DFT results

Crystal	Symmetry	Method	Remark	Result
triclinic Y$_{4}$MgV$_{3}$O$_{12}$	P-1	r2SCAN+U	-	44 component of the elastic stiffness tensor in Voigt notation 112 GPa; 55 component of the elastic stiffness tensor in Voigt notation 88.0 GPa; 66 component of the elastic stiffness tensor in Voigt notation 92.7 GPa; 14 component of the elastic stiffness tensor in Voigt notation -4.3 GPa; 15 component of the elastic stiffness tensor in Voigt notation 0.4 GPa; 16 component of the elastic stiffness tensor in Voigt notation 6.0 GPa
cubic NiPdAgIn	F-43m	r²SCAN	-	average atomic basin volume of nickel from Bader analysis 13.3 Å^3; average atomic basin volume of palladium from Bader analysis 17.0 Å^3; average atomic basin volume of silver from Bader analysis 16.1 Å^3; average atomic basin volume of indium from Bader analysis 15.8 Å^3
monoclinic TlSr$_{2}$PuBr$_{8}$	P2/m	r2SCAN+U	-	spin splitting between the valence band edges 0.16 eV; conduction band edge splitting ΔE$_{c}$ between spin channels 1.71 eV
hexagonal CaRh$_{4}$B	P6/mmm	r²SCAN	-	E$_{form}$ -0.38 eV/atom
tetragonal SrPtSb	I4$_{1}$md	r2SCAN+rVV10	-	optical reflectivity R at 450 nm 38 %; optical reflectivity R at 550 nm 43 %; optical reflectivity R at 633 nm 41 %; optical reflectivity R at 650 nm 41 %
YInMo2O8	P-3m1	r2SCAN+U	-	electron occupation of the 4d subshell per yttrium atom 1.1; VBM-referenced center of mass of the occupied Y 4d partial DOS -3.63 eV; electron occupation of the 5s subshell per indium atom 1.9; VBM-referenced center of mass of the occupied In 5s partial DOS -0.94 eV; electron occupation of the 5p subshell per indium atom 0.4; VBM-referenced center of mass of the occupied In 5p partial DOS -3.32 eV
tetragonal MnCu$_{12}$Zn$_{3}$	P4/mmm	r²SCAN	-	electron occupation of the 3d subshell per manganese atom 5.6; manganese 3d band centre (filled states only, Fermi level at zero) -3.44 eV; electron occupation of the 3d subshell per copper atom 9.8; copper 3d band centre (filled states only, Fermi level at zero) -3.25 eV; electron occupation of the 3d subshell per zinc atom 10; zinc 3d band centre (filled states only, Fermi level at zero) -7.74 eV
tetragonal PrFe$_{2}$Si$_{2}$	I4/mmm	r²SCAN	4f moments left out	d ln μ/d ln V of the magnetic moment μ 0.65; K 118 GPa
Zn2WO4	C2/c	GW (G0W0@r2SCAN)	-	theoretical electronic band gap 2.28 eV
monoclinic Y$_{6}$PTe$_{5}$	C2/m	r2SCAN+rVV10	-	imaginary dielectric function ε$_{2}$ (interband only) at 3 eV 3.2; imaginary dielectric function ε$_{2}$ (interband only) at 5 eV 10
monoclinic La$_{2}$NiPN	P2$_{1}$/m	r²SCAN	-	imaginary dielectric function ε$_{2}$ (interband only) at 0.5 eV 10; imaginary dielectric function ε$_{2}$ (interband only) at 0.75 eV 10; imaginary dielectric function ε$_{2}$ (interband only) at 1 eV 15; imaginary dielectric function ε$_{2}$ (interband only) at 1.25 eV 15; imaginary dielectric function ε$_{2}$ (interband only) at 1.5 eV 15; imaginary dielectric function ε$_{2}$ (interband only) at 2 eV 11
monoclinic Cu$_{2}$MnSnSeS$_{3}$	Cm	r²SCAN	-	average atomic basin volume of copper from Bader analysis 14.3 Å^3; average atomic basin volume of manganese from Bader analysis 14.3 Å^3; average atomic basin volume of tin from Bader analysis 19.4 Å^3; average atomic basin volume of selenium from Bader analysis 29.4 Å^3; average atomic basin volume of sulfur from Bader analysis 25.7 Å^3